First-principles data

L10 iron palladium(001) (P4/mmm), outermost layer Pd, subsurface Fe and, on the other side, outermost layer Fe, subsurface Pd by r2SCAN meta-GGA -> surface energy averaged over both terminations 2.06 J/m2, mean tensile surface stress averaged over in-plane directions 2.0 N/m
ZnTe (zinc telluride), (100) surface, outermost layer half a plane of Zn, subsurface Te by r2SCAN+rVV10 -> scalar surface stress ½ Tr f (positive if tensile) -0.1 N/m
cubic TaH2 (tantalum dihydride) (Fm-3m), (110) surface, outermost layer half a plane of TaH2, subsurface TaH2 by r2SCAN meta-GGA -> scalar surface stress ½ Tr f (positive if tensile) 1.8 N/m
rhombohedral FeTi2(PO4)3(10-14) (R-3c), outermost layer O, subsurface TiO by r2SCAN meta-GGA -> scalar surface stress ½ Tr f (positive if tensile) 0.7 N/m
AgMg2InSe4 (I-42m), In vacancy by r2SCAN+rVV10 with HSE06 band edges (remark: further charges may be stable) -> E(2+/1+) - E_VBM 0.42 eV, E_CBM - E(2+/1+) 1.80 eV, E(1+/0) - E_VBM 0.56 eV, E_CBM - E(1+/0) 1.65 eV, E(0/1-) - E_VBM 1.20 eV, E_CBM - E(0/1-) 1.01 eV
InScN (In fraction 0.633) (P6_3mc), random solid solution by r2SCAN meta-GGA -> energy of mixing 67.4 meV/atom, mixing enthalpy interaction parameter 0.581 eV per shared site, calculated density 5.67 g/cm³, unit-cell volume increase over the Vegard value 1.8 %
monoclinic YCuSe2 (yttrium copper selenide) (P2/m), Mg incorporated on the Y sublattice, site 1a at 0 0 0 by HSE06 hybrid DFT -> E(0/1-) - E_VBM 0.03 eV, E_CBM - E(0/1-) 1.58 eV
tetragonal In2S3 (indium(III) sulfide) (I4_1/amd), Fe incorporated on the In sublattice, site 16h at 0 0.02 0.67, in the growth that favours it most by r2SCAN with HSE06 band edges -> defect formation energy of the +3 charge state for EF at the valence band edge 0.03 eV, defect formation energy of the +2 charge state for EF at the valence band edge 0.10 eV, defect formation energy of the +1 charge state for EF at the valence band edge 0.17 eV, defect formation energy of the 0 charge state for EF at the valence band edge 0.67 eV
corundum (aluminum oxide), H–F complex (H_i–F_O) by HSE06 hybrid DFT (remark: a lower state of F_O–H_i(+3) may be missing) -> defect magnetic moment μ in the q = +3 state 1 μ_B
Sr2Pd3Ge (R-3m), (0001) surface, ending in half a plane of Ge over Sr by r2SCAN meta-GGA -> scalar surface stress ½ Tr f (positive if tensile) 2.5 N/m
monoclinic C8H12Cu2O8P2(001) (P2_1/c), outermost layer H (out of H2P), subsurface H (out of HO), HO, half a plane of C, O (out of HO), HP (out of H2P) and CH, from the bulk band edges by HSE06 hybrid DFT -> E_vac − E_VBM 7.19 eV
thortveitite-type Sc2Ge2O7 (C2/m), Fe on Sc's site, in the growth that favours it most by r2SCAN with HSE06 band edges (remark: further charges may be stable; The perfect crystal gains by a distortion that a defect or a carrier set off in another calculation, so it is probably unstable at 0 K, and these numbers are for the undistorted form) -> defect formation energy of the -3 charge state for EF at the valence band edge 16.66 eV
double perovskite Ca2ScSbO6, F incorporated on the O sublattice, site 4e at 0.16 0.03 0.26 by r2SCAN with HSE06 band edges -> emission linewidth at 300 K for hole capture by the -1 charge state 0.75 eV
orthorhombic ZnVO3 (zinc vanadium oxide) (Cmcm), (110) surface, outermost layer Zn, subsurface 3 O by r2SCAN+U -> Zn surface-atom displacement along the outward normal, referenced to the slab center -0.64 Å
Hf1.25Sc3.75Ga3 (P63/mcm), random alloy by r2SCAN meta-GGA -> energy of mixing 2.1 meV/atom, mixing enthalpy interaction parameter 0.018 eV per shared site, total spin moment per atom 0.00 μB per atom, calculated density 6.09 g/cm³, unit-cell volume increase over the Vegard value -0.6 %
cubic Dy2O3 (dysprosia) (Ia-3), interstitial Mo by r2SCAN with HSE06 band edges (remark: further charges may be stable) -> emission linewidth at 300 K for hole capture by the +2 charge state 0.59 eV